Q: What does MACE-MPA-0+D3(BJ) (machine-learned potential) give for ZnH2CdO2Cl2 (space group P3m1, trigonal)?
A: The volume per atom is 13.7 Å³/atom.

Task: estimate the DFT-HSE06 result for SrZn3Si (space group I4mm, tetragonal).
Answer: bulk modulus B 60 GPa

Task: estimate the vdW-DF-C09 result for alpha-tantalum hemicarbide.
Answer: DOS within ~0.2 eV of EF 0.241 states/eV per atom

Q: What does HSE06+D3(BJ) give for SrCdAsI (space group R-3m, rhombohedral) (remark: without LO-TO splitting)?
A: The maximum zone-center phonon frequency (no LO-TO splitting) is 192 cm-1.